DFT results

* the reactant complex of the gas-phase ligand exchange Rh(CH2CHCH2)(CO)2 + Si2H6 → RhH(CO)2 + CH2CHCH2SiH2SiH3, singlet: PBE0-D3(BJ)//ωB97X-D3(BJ) (remark: not checked against measurements) enthalpy at 298 K relative to the separated reactants -49.5 kJ/mol
* Co(Me-amd)2 adsorbed on Co/Si-terminated CoSi(100) precovered with 6.4 Cl per nm², 1.56 nm² cell, Me-amd: N,N'-dimethylacetamidinate: rev-vdW-DF2 net Bader charge on the adsorbate -0.30 e, work function change on adsorption -1.38 eV, highest harmonic wavenumber of the adsorbate 3085 cm-1
* C₂H₄* + O* → CH₂CH* + OH* on Ir(111): rev-vdW-DF2 C-H distance in the transition state (breaking bond) 1.37 Å, H-O distance in the transition state (forming bond) 1.24 Å, magnitude of the transition state's imaginary frequency (rigid slab) 1464 cm-1, net Bader charge on the adsorbate in the transition state -0.69 e, zero-point correction to the forward barrier -0.17 eV
* CGaV₂ MAX phase, relaxed using the r2SCAN functional: LAK + Boltzmann transport with a constant relaxation time (remark: the same calculation in r2SCAN missed its lab check on Hall coefficients for a constant mean free path) ordinary weak-field Hall coefficient at 295 K (negative if electron-like) (field along a) -3.28 ×10⁻¹⁰ m³/C, ordinary weak-field Hall coefficient at 295 K (negative if electron-like) (field along c) 0.118 ×10⁻¹⁰ m³/C, ordinary weak-field Hall coefficient at 295 K (negative if electron-like) (averaged over directions) -2.15 ×10⁻¹⁰ m³/C
* rock salt GaN with Zn on 16.7% of the cation sites and Zr on 16.7% of the cation sites, stress-free, one quasi-random Ga32Zn8Zr8N48 cell: r2SCAN+rVV10 mean Bader charge of Ga 1.72 e, mean Bader charge of Zr 2.39 e, mean Bader charge of Zn 1.18 e, mean Bader charge of N -1.74 e
* amorphous sp²-BN, one Ar atom: r2SCAN on r2SCAN+rVV10 geometries (remark: not checked against measurements; the glass is a bond-switching model; in some cells counted from a lower form of the glass) solution energy at the lowest site (from the free gas, negative if bound, median over 5 cells) -0.01 eV
* cubic indium oxide, Sn incorporated on the In sublattice (Sn(In)), In position of site symmetry S₆, defect charge +1, defect density 1E20/cm³, electron-phonon scattering not included: r2SCAN + T-matrix and Boltzmann transport (remark: this method missed its lab check on dopants that give free carriers; the defect's scattering is probably a little low) mean phonon-defect scattering rate (0.5 THz) 0.0021 ns⁻¹, mean phonon-defect scattering rate (1 THz) 0.031 ns⁻¹, mean phonon-defect scattering rate (1.5 THz) 0.16 ns⁻¹, mean phonon-defect scattering rate (2 THz) 0.51 ns⁻¹, mean phonon-defect scattering rate (3 THz) 5.3 ns⁻¹, mean phonon-defect scattering rate (4 THz) 12 ns⁻¹
* breaking of the Si–O bond in the SiO₂ model compound Si(OH)₃-OSiH₃ by HF combined with ethanoic acid under aqueous conditions, 3 additional explicit water molecules, 1 M preassociated etchant, associative pathway: ωB97M-V/C-PCM//B3LYP-D4 (remark: this method missed its lab check) Gibbs energy barrier at 25 °C (largest rise from the reactants or any minimum reached first) 54.7 kJ/mol, log10 of the Eyring rate per bond in s⁻¹ (25 °C, 1 mol/L of preassociated etchant) 3.2
* gallium arsenide (GaAs), B at an interstitial site (Bᵢ), in the most stable geometry along its diffusion pathway: DFT-r2SCAN (remark: a rival form or path lies close; this method missed its lab check) lowest principal value of the elastic dipole (positive if it expands the crystal) (charge -1, Fermi level at the valence band top) -1.2 eV, middle principal value of the elastic dipole (positive if it expands the crystal) (charge -1, Fermi level at the valence band top) 3.6 eV, highest principal value of the elastic dipole (positive if it expands the crystal) (charge -1, Fermi level at the valence band top) 15.7 eV
* symmetric (101)[010] tilt GB in CuAl₂ (θ phase) decorated with C interstitials, number of solute atoms per unit GB area = 4.34 nm⁻²: DFT-r2SCAN (remark: a lower structure of the clean boundary exists) shortest C-Al distance 1.93 Å, expansion normal to the boundary, relative to the clean one 0.18 Å
* monoclinic IGZO (InGaZnO₄) (space group P2/m), Co incorporated on the Ga sublattice (Co(Ga)), cation-ordered structure, lowest-energy configuration for each charge state: DFT-HSE06 (remark: not checked against measurements) relaxation volume (charge -1, Fermi level at the valence band top) 2.0 Å³, relaxation volume (charge -1, Fermi level at the conduction band bottom) -1.7 Å³
* gas-phase dissociative ionization e⁻ + CuH(hfac) → CuH⁺ + hfac + 2 e⁻, hfac: hexafluoroacetylacetonato: r2SCAN-D4//ωB97X-D3(BJ) (remark: not checked against measurements) thermochemical threshold energy at 0 K 12.58 eV